Q: What does r2SCAN+rVV10 give for ordered Cs₀.₅Rb₀.₅SeH (I4/m)?
A: The m*_DOS (electrons) is 0.48 m₀, the conduction band effective density of states N_c at 300 K is 8.3e+18 cm⁻³, the energy separation between the two lowest conduction bands is 0.00 eV, the hole mass is 1.0 m₀, the effective hole mass for density of states calculations is 1.2 m₀ and the effective valence band density of states (300 K) is 3.4e+19 cm⁻³.